Simulation summary

Crystal	Case	Functional	Remark	Ga 2p3/2 core ionization energy (relative to the vacuum level of the surface with no adsorbate, calibrated using one experimental peak) [eV]
hydroxylated (010) face of beta-Ga2O3 bearing 5.8 terminal and 5.8 bridging OH groups per square nanometer	surface Ga atom (bonded to 5 O, and to O of the adsorbate; 1.8 Å below the adsorbate-free surface's top heavy atom) beside the adsorbed product of the step O-GaMe2* + H2O → O-GaMe(OH)* + CH4 (earlier: GaMe3 binds at O-H and loses Me as CH4), 0.73 nm⁻² coverage	HSE06 ΔSCF on r²SCAN+rVV10 geometries	its lab check passed, but had no case like this; its calibration, in a metal, may not carry over; the product may have lower forms	1122.46